First-principles data

Calculations on an O atom (neighbours Zn at 1.92 Å (which has 4 O), Zn at 1.99 Å (4 O), Zn at 2.01 Å (4 O), In at 2.21 Å (5 O); 2.47 Å from the defect) at interstitial H (charge 0; as H on metal; nearest metals Zn at 1.7 Å, Zn at 1.8 Å, Zn at 2.9 Å, Zn at 3.2 Å and Zn at 3.2 Å) in amorphous In-Zn-O with In:Zn = 1:5 with HSE06 on r2SCAN geometries (remark: a learned potential made the glass; this form is never the stable one in HSE06) yield a net s spin on the atom (in its PAW sphere) of 0.004 electrons and a net p spin on the atom (in its PAW sphere) of 0.087 electrons.
Calculations on an H atom (neighbours Ga at 1.55 Å (which has 4 O); nearest O at 2.61 and 2.65 Å) at an O vacancy holding one H (charge 0; as H on metal; the missing O was bonded to 3 Ga; nearest metals Ga at 1.7 Å, Ga at 1.9 Å, Ga at 2.5 Å, Ga at 3.3 Å and Ga at 3.3 Å) in amorphous Ga2O3 (a-Ga2O3) with LAK on r2SCAN geometries (remark: a learned potential made the glass; this form is never the stable one in HSE06) yield a net s spin on the atom (in its PAW sphere) of 0.029 electrons.
Calculations on an In atom (neighbours O at 2.02, 2.11, 2.11 and 2.19 Å; nearest metal Ga at 3.12 Å; 1.82 Å from the defect) at an O vacancy holding one H (charge 0; as H on metal; the missing O was bonded to 2 In and 1 Zn; nearest metals In at 1.8 Å, In at 1.9 Å, Zn at 2.2 Å, Zn at 2.5 Å and In at 3.5 Å) in a-InGaZnO4 at a low density of 5.24 g/cm³ with r²SCAN (remark: a learned potential made the glass; this form is never the stable one in HSE06) yield a net s spin on the atom (in its PAW sphere) of 0.020 electrons, a net p spin on the atom (in its PAW sphere) of 0.034 electrons and a net d spin on the atom (in its PAW sphere) of 0.011 electrons.
Calculations on an H atom (neighbours Ga at 1.91 Å (which has 4 O), In at 2.43 Å (4 O); nearest O at 2.13 and 2.41 Å) with the most spin in its sphere at interstitial H (charge 0; as H on metal; nearest metals Ga at 1.9 Å, In at 2.4 Å, In at 2.5 Å, In at 2.6 Å and Ga at 2.9 Å) in amorphous In-Ga-Zn-O (In:Ga:Zn = 3:2:1) with LAK on r2SCAN geometries (remark: a learned potential made the glass; this form is never the stable one in HSE06) yield a net s spin on the atom (in its PAW sphere) of 0.273 electrons.